DFT results

Compound	Space group	Case	Theory	Remark	Result
N4Si2SrZn	I-4	-	WC	doubtful: it includes the strain energy of another functional's geometry	energy of formation -0.90 eV per atom
ordered CuAl0.5In0.5Se2	I-4	-	DFT (r2SCAN)	-	density 5.265 g/cm³; mean distance to the nearest neighbour 2.440 Å; lattice constant a 5.697 Å; lattice constant c 11.36 Å; mean distance from the In site to its 4 nearest neighbours 2.607 Å
Rb2NaLiS2	P-4m2	on the lattice of K2NaLiS2	DFT (PBEsol)	-	lowest optical phonon at the zone centre (negative if imaginary) 72.78 cm⁻¹
Mg2GeSiP4	I-4	-	PET-OMat-S (machine-learned potential)	-	shear modulus (Hill average) 32.75 GPa; Young's modulus (Hill average) 84.43 GPa; elastic constant C11 106.7 GPa; elastic constant C12 47.77 GPa; elastic constant C13 54.45 GPa; elastic constant C33 78.68 GPa
MoNi3	Pmmm	-	MACE-MPA-0 (machine-learned potential)	-	shear modulus (Hill average) 85.31 GPa; Young's modulus (Hill average) 225.3 GPa; energy relative to the I4/mmm structure 69.51 meV/atom; Poisson's ratio (Hill average) 0.320; longitudinal speed of sound in a polycrystal 5.875 km/s; transverse speed of sound in a polycrystal 3.021 km/s
ordered Cd0.25Hg0.75Te	R3m	at 2 GPa	DFT (r2SCAN)	-	lattice constant a 4.581 Å; lattice constant c 44.78 Å; density 7.496 g/cm³; mean distance to the nearest neighbour 2.801 Å; shortest distance from Cd to its first shell of neighbours 2.798 Å; longest distance from Cd to its first shell of neighbours 2.800 Å
NbPdS2	R-3m	-	DFT (PBEsol)	-	volume 17.1 Å³ per atom
BLaPt3	Pm-3m	-	PET-OMAD-S (machine-learned potential)	-	energy of formation -0.61 eV per atom
CuSnO2	P63/mmc	-	hybrid DFT (HSE06)	-	computed band gap 0.00 eV
Pt3Cd	Pm-3m	-0.8% biaxial strain in the (001) plane	PET-MAD-S 1.6 (machine-learned potential)	-	lowest optical phonon at the zone centre (negative if imaginary) 110.1 cm⁻¹
Al2NP5Si2Sr2	P1	-	PET-OMAD-S (machine-learned potential)	-	energy of formation -0.70 eV per atom
ZrSn3S8	R-3m	-	r2SCAN+D3(BJ)	-	energy of formation -0.86 eV per atom
cubic inverse perovskite Ca3GeO	-	-	DFT (r2SCAN)	-	lowest optical phonon at the zone centre (negative if imaginary) 93.41 cm⁻¹
ordered Mo1.5W1.5Pt	C2	-	HSEsol	-	computed band gap 0.00 eV
K2O6OsSr	Fm-3m	-	SevenNet-l3i5+D3(BJ) (machine-learned potential)	-	lowest optical phonon at the zone centre (negative if imaginary) -67.89 cm⁻¹
NSc2	I41/amd	-	DFT (PBEsol)	-	resistivity times mean free path, ρλ (in the basal plane) 15.06 10⁻¹⁶ Ω m²; resistivity times mean free path, ρλ (along c) 13.05 10⁻¹⁶ Ω m²; Poisson's ratio (Hill average) 0.228; longitudinal speed of sound in a polycrystal 7.792 km/s; transverse speed of sound in a polycrystal 4.627 km/s; elastic Debye temperature 611.4 K